Calculated properties

At the DFT (r2SCAN) level, substitutional Ge on the As site at the As-core 30° Shockley partial in boron arsenide (BAs) [F$\bar{4}$3m] (Burgers vector 1/6⟨112⟩, line along ⟨110⟩, glide plane (111), core structure: glide set, with its core atoms paired along the line, one defect per 13.5 Å of line) shows a nearest-neighbour distance of Ge in the bulk, charge state -1 of 2.07 Å and a q_Löwdin(Ge), bulk, defect charge -1 of 0.41 e.